[Boltzmann equation in r2SCAN+U, with Mg's mass set to 58.7] MgNiO₂ in I4₁/amd, temperature: 300, mass of: Mg, mass: 58.7 (remark: without scattering by spins): directionally averaged κ_L at room temperature from the r2SCAN+U phonon BTE with one element's mass altered = 38.57 W/(m·K), lattice thermal conductivity along the most conductive direction at room temperature from the Boltzmann transport equation (r2SCAN+U, atomic mass of one element changed) = 39.48 W/(m·K), smallest principal value of the lattice thermal conductivity tensor at room temperature from the Boltzmann transport equation with r²SCAN+U and a modified mass for one element = 36.76 W/(m·K), ratio of κ_ph in the most conductive direction to that in the least conductive at room temperature with one element assigned a different mass (BTE, r2SCAN with Hubbard U) = 1.07, directionally averaged lattice thermal conductivity of the isotopically pure crystal at room temperature from the Boltzmann transport equation using r²SCAN+U, with an altered atomic mass for one element = 39.83 W/(m·K), κ_lat(300 K) along the a axis from the BTE with r2SCAN+U force constants and mass substitution on one element = 39.48 W/(m·K)